DFT results

| Formula | Symmetry | Method | Result |
|---|---|---|---|
| intermetallic Sr₂CaAg₂Al₇ | R3̄m, rhombohedral | DFT-r2SCAN | bare Drude plasma energy 4.64 eV; minimum Drude plasma frequency over polarization directions 3.83 eV; energy of the lowest plasmon mode 12.19 eV; Q_LSP (−ε′/ε″) at 633 nm 0.41; total solar absorptance of an opaque surface 36 %; visible light transmission (VLT) through a 10 nm film 23 % |
| Co2Ga2Sn | P-3m1 | DFT-r2SCAN | ρ × λ (worst axis) 16.9 ×10⁻¹⁶ Ω m² |
| intermetallic Sc₂CoSn₆ | Cmmm, orthorhombic | DFT-r2SCAN | Im ε_inter at ħω = 3 eV 20; Im ε_inter at ħω = 5 eV 9.8 |
| Tl₄PuS₄ (thallium plutonium sulfide) | C2/m, monoclinic | r2SCAN+rVV10 | hole effective mass parallel to the layers 1.3 m_e; valence band DOS mass 0.83 m_e; NV (300 K) 1.9e+19 cm⁻³; energy separation to the next valence band of the same spin 0.20 eV; magnitude of the VBM offset between spin channels 0.23 eV |
| LiPuZrSe4 | Imma | DFT-HSE06 | calculated minimum direct energy gap 0.98 eV |
| CsKIrF₆ (cesium potassium iridium fluoride) | P312, trigonal | DFT-r2SCAN | energy above the ground-state hull 53 meV atom⁻¹; crystal binding energy relative to isolated atoms 3.93 eV/atom; volumetric mass density 3.94 g/cm^3; formation enthalpy with spin-orbit coupling -2.412 eV/atom |
| intermetallic CrFe₁₄Ga | Cmmm, orthorhombic | DFT-r2SCAN | average net Bader charge per Cr atom 0.48 e; average net Bader charge per Fe atom -0.02 e; average net Bader charge per Ga atom -0.17 e |
| intermetallic Nb₃Ru₄Zn | P4/mmm, tetragonal | DFT-r2SCAN | small-sphere absorption in water over the 400–700 nm range 7.0 μm²/μm³; small-sphere absorption in water over the 700–1350 nm range 2.7 μm²/μm³ |
| Rb2PuBr4F2 | P-1 | r2SCAN+U | saturation magnetisation μ_0M_s 0.16 T |
| intermetallic Pd₈Cu | I4/mmm, tetragonal | DFT-r2SCAN | EFG Vzz (Cu) -0.75 ×10²¹ V/m²; electric field gradient asymmetry η at the copper nucleus 0.00; modulus of the copper nuclear quadrupole coupling e²Qq/h 4.01 MHz; highest-frequency Cu NQR line 2.00 MHz |
| CaAu₇In₂Si₂ (calcium gold indium silicide) | C2/m, monoclinic | DFT-r2SCAN | Im ε_inter at ħω = 3 eV 9.9; Im ε_inter at ħω = 5 eV 5.0 |
| VCr4Al | F-43m | DFT-HSE06 | calculated bandgap energy 0.0 eV |